Simulation summary

reaction In(OH)$_{2}$(H$_{2}$O)-PH$_{2}$ + CH3COOH (aq, In-P cleavage, InP cluster model), 3 added explicit waters, c(etchant) = 1 mol/L, via initial addition of the new group to the metal; PBE0-D3(BJ)/SMD//B3LYP-D4 (remark: this method missed its lab check; the change with temperature is unreliable; the metal has fewer neighbors than in many solids, so may react far more easily than its film; the metal may hold too few waters; ωB97M-V's barriers on metals are below measured ones); log10 of the Eyring rate constant per bond (s⁻¹) at 80 °C and 1 M etchant -1.0
cleavage of AlI$_{4}$* into AlI$_{3}$* + I* on a D0₂₃ ZrAl$_{3}$(110) slab terminated by Al; harmonic transition-state theory on optB88-vdW//rev-vdW-DF2 (remark: the same calculation in rev-vdW-DF2 missed its lab check on barriers; no saddle, as the path falls straight to the products); base-10 logarithm of the forward reaction rate constant in s⁻¹ at 200 °C 11.6; base-10 logarithm of the forward reaction rate constant in s⁻¹ at 300 °C 11.8; base-10 logarithm of the forward reaction rate constant in s⁻¹ at 400 °C 11.9; log10(k$_{rev}$/s⁻¹) at 300 °C, per site at unit coverages 1.1
Ag in place of one Si atom 2.6 Å below the Si/Ti-terminated Ti5Si3(0001) surface; rev-vdW-DF2; Ag height above the topmost atoms of the clean surface -2.55 Å; distance of Ag from the ideal lattice position 0.07 Å; d$_{min}$(Ag–Ti) 2.62 Å; d$_{min}$(Ag–Si) 2.90 Å; AIM atomic charge q_Ag -1.45 e; maximum atomic displacement d$_{max}$ in the host 0.14 Å
m-zirconium oxide, scandium incorporated on the zirconium sublattice neighboring gallium incorporated on the zirconium sublattice, charge -1, spin 1/2, about C1 symmetry, nucleus: Zr with 7 O at 2.05 to 2.28 Å, 2.28 Å from the atom with the most spin; HSE06 (remark: this charge is never the stable one; the isotropic part is numerically unsure by about 3 MHz; the isotropic part lacks core polarization); ⁹¹Zr Fermi contact term A$_{iso}$ 9.93 MHz
Rh_2 on hydroxylated m-HfO$_{2}$($\bar{1}$11) (2.3 terminal and 2.3 bridging OH groups per nm²), lowest-energy structure found, unreacted with the surface; GGA-PBEsol (remark: the same calculation in r2SCAN+rVV10 missed its lab check; rests on an intact structure that is metastable against reacting with the surface); ΔE per atom relative to bulk metal 2.98 eV; E$_{b}$/n relative to isolated gas-phase atoms (positive = bound) 3.69 eV
F-43m phase of ZnTe with Sb-for-Te substitution at 6.25% of the Te positions (doping level 1.1×10²¹ cm⁻³), neutral dopants in a periodic supercell, lattice constants fixed at the undoped r2SCAN+rVV10 values, without SOC; LAK on r2SCAN geometries (remark: not checked against measurements); rigid-band Fermi energy measured downward from the valence band edge of the dopant-free host at matched hole density 0.252 eV; DOS at the Fermi level in the rigid-band approximation (undoped host, same hole density) 7e+21 per eV per cm³
hydroxylated α-cristobalite SiO$_{2}$(101) (single silanols, 4.9 OH/nm²), band of the bend of OH bonded to Mg and Si (one mode per cell) at the reacting site after the step O-SiMe3* + MgCp2 → O-Mg(C5H5)* + Si(C5H5)Me3 (earlier: SiMe3(NMe2) binds at O-H and loses NMe2 as HNMe2), computational cell 1.6 nm² in area; rev-vdW-DF2 (remark: not checked against measurements; the product may have lower forms); infrared band strength per cell for out-of-plane polarisation 48 km/mol
Pd diffusion along the coincidence interface of Cu(111) with N-terminated TiN(111), matched at 4:3 surface cells, rotated by 30°, TiN strained by -2.4% and -2.4%; r²SCAN (remark: this method missed its lab check; an idealized interface); segregation energy, E$_{seg}$, with respect to the most stable bulk site in Cu (negative for attraction) 0.01 eV
P on Se's site in free-standing monolayer WSe2 (2H) under 2% biaxial compression; dielectric-dependent range-separated hybrid r2SCAN; thermodynamically stable charge state with the Fermi level at mid-gap -1 e; highest accessible stable charge state q 0.00 e; most negative stable charge state -1 e
Au at an Cu site in a-Cu$_{50}$Zr$_{50}$, averaged over sites; PBEsol on r2SCAN geometries (remark: the same calculation in r2SCAN missed its lab check; a learned potential made the glass; some hops end in hardly any well; sites were chosen for an easy hop of the host's atom); vacancy-mechanism activation energy referenced to Cu self-diffusion, ΔE$_{m}$ − E$_{b}$ with E$_{b}$ positive for attraction -0.19 eV
interstitial O near SiO$_{2}$ on polar GaN faces, 5.1 Å into the GaN from interface 2, the N face, (000-1), of GaN against SiO2, bonded to 4 Ga at charge +2, bonded to 3 Ga at charge -2; HISS (remark: one site in one model; includes a wider rearrangement of the stack; the defect moves or rebonds away from this site; the same calculation in HSE06 missed its lab check); +2/+1 trap level above the GaN valence band edge 1.93 eV; +1/0 trap level above the GaN valence band edge 2.04 eV
hafnium mononitride (HfN) (Fm$\bar{3}$m, #225), Ir solute, chemical potentials bounded by the elemental phases or spontaneous vacancy formation, competing compounds not considered; RPBE on r2SCAN geometries (remark: not checked against measurements); equilibrium E$_{a}$ for interstitial diffusion from the ground-state site, Hf-rich 6.75 eV; equilibrium E$_{a}$ for interstitial diffusion from the ground-state site, N-rich 6.61 eV
ordered Hf$_{0.5}$Zr$_{0.5}$O$_{2}$ (P$\bar{1}$, #2), beryllium incorporated on the zirconium sublattice, chemically ordered alloy; r²SCAN (remark: this charge state isn't settled); shortest Be–O bond length, q = +2 1.58 Å; off-centre displacement of the Be atom at charge +2 1.12 Å; shortest Be–O bond length, q = +1 1.54 Å; off-centre displacement of the Be atom at charge +1 1.23 Å
oxidation of the Si–H bond in the SiGe cluster model Si(GeH$_{3}$)(SiH$_{3}$)$_{2}$–H by H$_{2}$O$_{2}$ in aqueous solution, 1 M etchant, +3 explicit H2O, multi-step oxidation; LC-ωPBE-D3(BJ)/SMD//B3LYP-D4 (remark: this method missed its lab check); free energy of the pre-reaction complex with respect to the isolated reactants at 25 °C 30.3 kJ/mol; ΔG(INT) vs. separated reactants (adduct, 25 °C) 112.2 kJ/mol; Gibbs free energy change from the free reactants to the second transition state (H–O bond forms as the Si–H and O–O bonds break) at 25 °C 166.9 kJ/mol; ΔG of the product complex vs. separated reactants (25 °C) -380.3 kJ/mol
Au(001)/P4mm-PbZr$_{0.5}$Ti$_{0.5}$O$_{3}$(001)/Au(001) junction in short circuit, 17 cation planes thick, ending in PbO, ordered alloy, fcc Au strained to fit the film, abrupt single-domain model; RPBE on r2SCAN+rVV10 geometries (remark: not checked against measurements); E$_{⊥}$ in the film (normal to the film plane, negative if opposing P) -3.3 MV/cm
bilayer of PtSSe (S-Pt-Se from the bottom) on PtSSe (Se-Pt-S from the bottom) with its upper layer shifted 1/6 of the cell's long diagonal from AcB BaC stacking, sites lettered from the bottom, anions in capitals, AcB CbA is at 1/3; r2SCAN+rVV10 (remark: not checked against measurements); ΔE relative to AcB CbA stacking 54.25 meV per unit cell; spacing of the atomic planes bounding the van der Waals gap 3.372 Å
amorphous InZnO_x (In/Zn = 1/1), Zn atom (bonded to 4 O at 1.89 to 2.04 Å), undefected host, quenched structure no. 7; r²SCAN (remark: such values missed their lab check; a learned potential made the glass); ⁶⁷Zn NMR quadrupolar coupling parameter C_Q 19.2 MHz; EFG asymmetry parameter η 0.80
Sn at an Hf site in a-Hf$_{41}$Si$_{11}$N$_{48}$, averaged over sites; r²SCAN (remark: not checked against measurements; a learned potential made the glass); substitutional energy with respect to bulk tin and bulk hafnium 4.28 eV
the gas-phase dissociative ionization e⁻ + FeI2(CO)2 → FeI(CO)2 + I⁺ + 2 e⁻; CCSD(T)//ωB97X-D3(BJ) (remark: not checked against measurements; includes a large, rough spin-orbit shift; a ground state's spin is unsure); E$_{th}$ (thermochemical, 0 K) 12.39 eV
molybdenum hemicarbide (Mo$_{2}$C) (Pbcn, #60), fluorine at an interstitial site, most favorable position, F surrounded by 3 Mo and 1 C atoms; r²SCAN; shortest F-Mo interatomic distance 2.01 Å; shortest F-C interatomic distance 2.59 Å; F offset from the nearest ideal Mo position 1.43 Å
the aqueous cleavage of the Si-Cl bond of Si(SiH3)3-Cl (a cluster model of silicon after a halogen's etch) by acid hydrolysis with H3O⁺, 4 further explicit waters, etchant at 1 mol/L, associative path; ωB97M-V/SMD//B3LYP-D4 (remark: this method missed its lab check; probably too high, as the hydronium must stay beside the bond); E$_{elec}$(RC) rel. to isolated reactants -29.5 kJ/mol; electronic energy of transition state 1 (silicon–oxygen bond formation) referenced to the infinitely separated reactants -19.7 kJ/mol; electronic energy of the adduct intermediate relative to the separated reactants -22.7 kJ/mol; electronic energy at the second saddle point (breaking Si···Cl bond, 2 transfers of H) with the separated reactants taken as zero -9.8 kJ/mol; electronic energy of the post-reactive complex measured from the reactants at infinite separation -20.8 kJ/mol
bare Co(0001) surface, C atom (bonded to O and W, and to 2 Co of the surface; one of 3 alike) of intact adsorbed W(CO)6, adsorbed at a surface density of 1.19 × 10¹⁴ per cm²; RPBE ΔSCF on r2SCAN+rVV10 geometries (remark: its lab check passed, but had no case like this; at best metastable, as a reacted form is lower); C 1s core-level binding energy relative to E$_{F}$ (calibrated against one experimental peak) 285.54 eV
fcc Rh Σ3(111)[1$\bar{1}$0] symmetrical tilt grain boundary with Mg solute, A = 0.75 nm² per solute; RPBE (remark: the same calculation in r2SCAN missed its lab check); E$_{seg}$ at the most favorable segregation site, relative to a substitutional site in bulk Rh (negative if bound) -0.08 eV
reaction of HF with SiF$_{3}$–NHCH$_{3}$ (model compound for SiCN) that cleaves the Si–N linkage in aqueous solution, associative attack at 1 molar etchant, with 3 more water molecules included explicitly; ωB97M-V/SMD//B3LYP-D4 (remark: this method missed its lab check); E$_{elec}$(RC) rel. to isolated reactants -20.2 kJ/mol; electronic energy of TS1 (Si–F bond formation and 2 H transfers) relative to the separated reactants -19.8 kJ/mol; electronic energy of the first intermediate (adduct) relative to the separated reactants -61.2 kJ/mol; electronic energy ΔE of the second TS (transfer of 2 H) measured from the separated reactants -59.2 kJ/mol; electronic energy change on forming the second intermediate (an adduct) from the isolated reactants -124.4 kJ/mol; relative electronic energy of TS3 (Si–O bond forming, separated reactants = 0) -115.7 kJ/mol
4H-SiC (P63mc), Si on C's site next to a vacancy of C, 4H polytype, charge -1, C1 symmetry, local vibrational mode: the highest of 2, mainly a stretch of Si-Si, in a phonon gap; r²SCAN (remark: its lab check passed, but had no case like this); ²⁸Si→³⁰Si isotope shift of the harmonic frequency for the defect's Si atom -9.2 cm^-1; harmonic ν̃(³⁰Si) − ν̃(²⁸Si) with one Si 2.16 Å from the defect's Si substituted -4.5 cm^-1
reaction of H$_{3}$PO$_{4}$ with Hf(OH)$_{3}$–OHf(OH)$_{3}$ (model compound for HfO$_{2}$) that cleaves the Hf–O linkage in aqueous solution, 3 addl. explicit H2O, 1 M etchant, alt. path (not lowest found), ligand association at the metal first; PBE0-D3(BJ)/SMD//B3LYP-D4 (remark: this method missed its lab check; the metal has fewer neighbors than in many solids, so may react far more easily than its film; the metal may hold too few waters; ωB97M-V's barriers on metals are below measured ones; forms with a further bridge, which can be much lower, were left out); activation free energy at 25 °C (largest rise from the reactants or any earlier minimum) 61.5 kJ/mol
β-trisilicon tetranitride (P6$_{3}$/m, #176), missing nitrogen atom neighboring carbon incorporated on the silicon sublattice, N site in a shell of 3 Si, mean radius 1.73 Å, charge states +2 and +1 with net moments of 1 μB and 0 μB respectively; DD-r2SCAN (remark: one charge is never the lowest (negative U)); ΔQ (+2/+1) 2.85 amu^½ Å; max. atomic displacement, +2/+1 0.35 Å
amorphous indium gallium zinc oxide with an atomic ratio of In:Ga:Zn = 2:1:2, O atom (bonded to 2 In and 1 Zn; 3.33 Å from the defect) at two interstitial H from a split H2 (charge 0; as one H on metal and a hydroxyl; the metals nearest to either H are Zn at 1.6 Å, In at 2.7 Å, In at 2.8 Å, Zn at 2.8 Å and In at 3.1 Å); LAK on r2SCAN geometries (remark: such values missed their lab check; a learned potential made the glass); nuclear quadrupole coupling constant C_Q of ¹⁷O 5.41 MHz
β-Ga2O3 (C2/m), S on O's site next to a vacancy of Ga, on the Ga site with 4 O neighbours at a mean 1.84 Å and the O site with 3 Ga neighbours at a mean 1.91 Å, net spin 1 μB at charge -2 and 0 μB at charge -3; DD-r2SCAN (remark: one charge is never the lowest (negative U); such values missed their lab check); full width at half maximum of the emission band at 0 K for electron capture at charge -2 0.51 eV
single-layer GaInS$_{2}$Se with the α-In$_{2}$Se$_{3}$ structure, layer sequence S–Ga–Se–In–S from the bottom, reversed state with the fourfold cation uppermost, in-plane lattice held at the polar value, polar state having the fourfold cation beneath; GGA-PBEsol (remark: not checked against measurements); vacuum-aligned VBM (upper-side vacuum) -5.338 eV; vacuum-aligned CBM (top-side vacuum reference) -4.336 eV
amorphous GaZnO_x (Ga/Zn = 1/2), Zn atom (bonded to 4 O at 1.85 to 2.08 Å), undefected host, quenched structure no. 3; HSE06 on r2SCAN geometries (remark: such values missed their lab check; a learned potential made the glass; the sign means little, as η is near 1); ⁶⁷Zn NMR quadrupolar coupling parameter C_Q 27.0 MHz
Zn substituting for Al at the Σ3 (111)[1-10] symmetric tilt grain boundary in CsCl-type IrAl, one solute atom per 0.62 nm²; GGA-PBEsol (remark: not checked against measurements; the fracture surfaces are metastable); free-surface minus interface segregation energy per solute atom (Rice-Wang, negative = embrittling), with the most stable site on either fracture surface -0.01 eV